Computed values

Sc2InGaN4 (Pmm2) by PET-OMat-S+D3(BJ) (machine-learned potential) -> formation energy from the elements -1.02 eV/atom
Y3Ni6Al2 (Im-3m) by GGA-PBE -> formation energy from the elements -0.56 eV/atom
InGaAlP3 (Cm) by DFT-LDA (remark: doubtful: it includes the strain energy of another functional's geometry) -> formation energy from the elements -0.38 eV/atom
InAl2PAs2 (Imm2) by GGA-PBE -> formation energy from the elements -0.41 eV/atom
In2AlP2As (P-3m1) by DFT-LDA -> formation energy from the elements -0.14 eV/atom
Pb2HfSnO6 (P4/mmm) by GGA-PBE (remark: doubtful: it includes the strain energy of another functional's geometry) -> formation energy from the elements -1.87 eV/atom
TiVO4 (Pmn21) by GGA-PBE -> formation energy from the elements -2.66 eV/atom
ErYZnCd (F-43m) by PET-OMat-S (machine-learned potential) -> formation energy from the elements -0.33 eV/atom
Ca2CdNiO6 (P4/mmm) by RPBE (remark: doubtful: it includes the strain energy of another functional's geometry) -> formation energy from the elements -1.24 eV/atom
V2AlO5 (Cmcm) by PBE+U -> formation energy from the elements -2.76 eV/atom
RuTiSi4 (R-3m) by GGA-PBEsol -> formation energy from the elements -0.38 eV/atom
CrMoO6 (P4/n) by GGA-PBEsol -> formation energy from the elements -1.75 eV/atom
InGa2P2Sb (P3m1) by r²SCAN -> formation energy from the elements -0.24 eV/atom
BaCaSn2O6 (Imm2) by GGA-PBEsol -> formation energy from the elements -2.30 eV/atom
Hf3TiSe8 (Pmm2) by GGA-PBE -> formation energy from the elements -1.15 eV/atom
La2Ag4ZnAl (R-3m) by DFT-LDA -> formation energy from the elements -0.21 eV/atom
TaTiW2 (P2/m) by SevenNet-0 (machine-learned potential) -> formation energy from the elements -0.18 eV/atom
SrZnSi3 (I4mm) by GGA-PBE -> formation energy from the elements -0.16 eV/atom
GaAlAs2 (P1), P1 order by SevenNet-l3i5+D3(BJ) (machine-learned potential) -> formation energy from the elements -0.38 eV/atom
Ni5Zn4Ga (P4/m) by PET-OMat-S (machine-learned potential) -> formation energy from the elements -0.28 eV/atom
HfTiWC (P-6m2) by LAK (remark: doubtful: it includes the strain energy of another functional's geometry) -> formation energy from the elements -0.21 eV/atom
HgZnF4 (I41/amd) by SevenNet-0 (machine-learned potential) -> formation energy from the elements -1.73 eV/atom
Ga2AlAsSb2 (Imm2) by vdW-DF-cx (remark: doubtful: it includes the strain energy of another functional's geometry) -> formation energy from the elements -0.17 eV/atom
TiSi2C3 (P3m1) by PET-OMAD-S (machine-learned potential) (remark: doubtful: it includes the strain energy of another functional's geometry) -> formation energy from the elements 0.37 eV/atom
Pt3S2Se4 (Cm) by r²SCAN+rVV10 (remark: doubtful: it includes the strain energy of another functional's geometry) -> formation energy from the elements -0.45 eV/atom
K4PbCSe (R3m) by PBE+D3(BJ) -> formation energy from the elements 0.02 eV/atom
HfZr2CN2 (P3m1) by GGA-PBE -> formation energy from the elements -1.53 eV/atom
PbCdSe2 (Cm) by GGA-PBE (remark: doubtful: it includes the strain energy of another functional's geometry) -> formation energy from the elements -0.49 eV/atom
RbYOTe (Pmm2) by MACE-MPA-0 (machine-learned potential) -> formation energy from the elements -1.85 eV/atom
NaLiCoO2 (P21/c) by PBE+U -> formation energy from the elements -1.58 eV/atom
In2NP (P4/mmm) by GGA-PBEsol -> formation energy from the elements 0.35 eV/atom
TeSe (P1), P1 order with 33% unlike pairs by r²SCAN+D3(BJ) (remark: doubtful: it includes the strain energy of another functional's geometry) -> formation energy from the elements 0.03 eV/atom